Computed values

Compound & Space group & System & Method & Remark & Result & measured \\
\hline
CsCl-type YAl & - & - & DFT-r2SCAN & - & lattice parameter a 3.602 Å & a = 3.754 Å (CsCl type, 298 K) \\
(001)-oriented orthorhombic Ni1 Si2 Zr1 surface & #63 & film 5.7 angstroms in thickness & DFT-HSE06 & - & DOS near E$_{F}$ (about ±0.2 eV) 0.454 states/eV per atom & - \\
(11$\bar{2}$0)-oriented hexagonal Mo1 N4 W1 Zn2 surface & #187 & film 5.8 angstroms in thickness & DFT-PBEsol & - & computed energy band gap 0.0 eV & - \\
Ag2HgGeTeS3 & P1 & - & DFT-r2SCAN & - & enthalpy of formation -0.2 eV per atom & - \\
Ru2PtCuAl2 & Cmmm & - & DFT (LDA) & - & DOS near E$_{F}$ (about ±0.2 eV) 0.887 states/eV per atom & - \\
monoclinic Al1 F6 In2 & #12 & - & DFT-PBEsol & - & enthalpy of formation -2.7 eV per atom & - \\
orthorhombic Ba4 Ni1 & #43 & neutral Ba vacancy (13-fold site), 30-atom host supercell & r2SCAN+rVV10 & - & DOS near E$_{F}$ (about ±0.4 eV) 0.967 states/eV per atom & - \\
monoclinic Ba3 O8 Sn2 Sr1 & #8 & - & DFT-PBEsol & - & electron band mass 0.38 m0 & - \\
SnAs & I4mm & (100) surface, 7.9 Å film & WC & doubtful: it includes the strain energy of another functional's geometry & surface energy 0.6 J/m2 & - \\
(110)-oriented tetragonal Fe1 Ti4 Zn1 surface & #123 & film 4.2 angstroms in thickness & PBEsol+SOC & - & work function φ 4.1 eV & - \\
MgSc2HfO6 & R3 & neutral Sc-on-Hf antisite, 40-atom cell & DFT-r2SCAN & - & net spin magnetization integrated over the cell 0.999 μ_B; largest single-site spin moment (m$_{max}$) 0.141 μ_B & - \\
K2Te3 & Pnma & Bi substituting for Te (6-fold site), 1 in 24 & DFT-r2SCAN & - & lattice parameter a 16.38 Å; cell length b 10.15 Å; cell length c 4.691 Å; average bond length at the dopant site (2 nearest neighbors) 2.921 Å; per-atom volume change ΔV/V$_{0}$ 0.394 % & - \\
trigonal Al2 O9 Sn1 Sr3 & #164 & - & DFT-PBEsol & - & enthalpy of formation -2.6 eV per atom & - \\
monoclinic Ag4 Hg2 S3 Se1 Sn2 Te4 & #8 & - & DFT-r2SCAN & doubtful: it includes the strain energy of another functional's geometry & enthalpy of formation -0.2 eV per atom & - \\
(010)-oriented orthorhombic Hg2 Mg1 S3 surface & #44 & film 12.3 angstroms in thickness & HISS & - & computed minimum direct band gap 2.417 eV & - \\
orthorhombic Ga1 N2 Ti4 & #63 & substitutional Cd impurity at the Ga site, site fraction 1/6 & DFT-r2SCAN & - & lattice parameter a 3.115 Å; cell length b 10.39 Å; cell length c 10.79 Å; average bond length at the dopant site (6 nearest neighbors) 2.655 Å; per-atom volume change ΔV/V$_{0}$ 1.007 % & - \\
trigonal B6 Nb1 Ta2 & #162 & substitutional Pb impurity at the Ta site, site fraction 1/6 & DFT-PBEsol & - & DOS near E$_{F}$ (about ±0.4 eV) 0.333 states/eV per atom & - \\
tetragonal Cs2 Sn1 Te4 Zn1 & #121 & substitutional Ga impurity at the Sn site, site fraction 1/4 & r2SCAN+SOC & doubtful: it includes the strain energy of another functional's geometry & substitution energy 0.3 eV & - \\
YZn2Ga2 & P4/nmm & neutral Ga-on-Zn antisite (4-fold site), 30-atom cell, from the pure elements & PET-MAD-S 1.6 (machine-learned potential) & - & energy of formation 0.1 eV & - \\
trigonal Br6 Li2 Pd1 & #162 & free-standing 2D crystal, 1-layer slab & vdW-DF2 & - & computed minimum direct band gap 0.991 eV & - \\
(100)-oriented orthorhombic Br2 Cu1 Li4 N1 surface & #71 & film 3.6 angstroms in thickness & DFT-HSE06 & - & VBM depth below vacuum 5.3 eV & - \\
CoC$_{4}$N$_{2}$H$_{4}$Cl$_{2}$ & - & neutral C vacancy in a sheet, 26-atom host supercell & DFT-HSE06 & doubtful & VBM depth below vacuum 6.3 eV & - \\
orthorhombic O4 Sn1 V1 & #65 & - & r2SCAN+rVV10 & - & net magnetization 0.2 μB per atom & - \\
stannite Cu$_{2}$HgSnSe$_{4}$ & #121 & substitutional vanadium impurity at the Sn site, site fraction 1/5 & DFT-r2SCAN & - & lattice parameter a 5.838 Å; cell length c 11.43 Å; average bond length at the dopant site (4 nearest neighbors) 2.403 Å; per-atom volume change ΔV/V$_{0}$ -1.400 % & - \\
triclinic Co1 Fe10 Ni1 & #2 & - & MEAM (force field) & - & arithmetic mean of the Voigt and Reuss shear moduli 76.03 GPa; Young's modulus (Voigt–Reuss–Hill average) 200.0 GPa; highest zone-center phonon frequency of the computed cell 287.1 cm⁻¹; enthalpy of mixing ΔH$_{mix}$ from the C2/m end members Fe$_{5}$Co and Fe$_{5}$Ni 0.184 meV per atom; Hill-averaged Poisson ratio 0.315; longitudinal wave velocity of the polycrystalline aggregate 5.932 km s⁻¹ & - \\
(001)-oriented orthorhombic Ir1 Sc1 Y1 surface & #62 & film 12.8 angstroms in thickness & DFT-PBEsol & - & work function φ 3.0 eV & - \\
monoclinic Hf3 In5 Zn2 Zr1 & #6 & - & r2SCAN+SOC & - & enthalpy of formation -0.3 eV per atom & - \\
tetragonal Au14 In1 Zn1 & #123 & neutral interstitial B atom, pure-element reservoirs, 32-atom supercell & DFT-HSE06 & doubtful: it includes the strain energy of another functional's geometry & energy of formation 2.0 eV & - \\
triclinic Co2 Cu1 Ni3 Pt1 & #2 & - & MACE-MPA-0 (machine-learned potential) & - & arithmetic mean of the Voigt and Reuss shear moduli 90.53 GPa; Young's modulus (Voigt–Reuss–Hill average) 235.4 GPa; highest zone-center phonon frequency of the computed cell 251.9 cm⁻¹; enthalpy of mixing ΔH$_{mix}$ from the C2/m end members Co$_{2}$Pt$_{2}$Ni$_{3}$ and Co$_{2}$Cu$_{2}$Ni$_{3}$ -5.340 meV per atom; Hill-averaged Poisson ratio 0.300; longitudinal wave velocity of the polycrystalline aggregate 5.366 km s⁻¹ & - \\
hexagonal Ga3 Rh2 Ru1 Sc3 & #189 & - & DFT-r2SCAN & - & lattice parameter a 7.303 Å; cell length c 3.204 Å & - \\
Y2ScZn & P4mm & (110) surface, 7.3 Å film & DFT-HSE06 & - & work function φ 3.0 eV & - \\
tetragonal Pd5 Se1 Sn1 & #123 & neutral Pd vacancy (11-fold site), 28-atom host supercell & DFT-HSE06 & - & DOS near E$_{F}$ (about ±0.4 eV) 0.416 states/eV per atom & - \\